formula; space group; method; formation energy per atom [eV per atom]
Cs2Hf6O13; C2/m; DFT-r2SCAN; -3.48
TiW₁₈O₃₈; C2/m, No. 12; DFT-r2SCAN; -2.11
TiNb2Mo; F-43m; DFT-r2SCAN; 0.00
La2O2Te; I4/mmm; r²SCANh; -3.35
ScZrCN; P4/mmm, No. 123; DFT-r2SCAN; -1.54
Cd₂GaC; P3̄1m, No. 162; DFT-r2SCAN; 0.07
Cu₃AlGeS₅; P1, No. 1; DFT-r2SCAN; -0.62
CsZnInAs₂; P2₁/c, No. 14; HSE06+D3; -0.47
MgCoAlB6; Pmma; DFT-r2SCAN; -0.22
CsK₄Ba; P3̄m1, No. 164; revTPSS; 0.06
Pt5Hf4SnS20; C2/m; r²SCAN+rVV10; -0.97
TiGa3; I4/mmm; DFT-r2SCAN; -0.39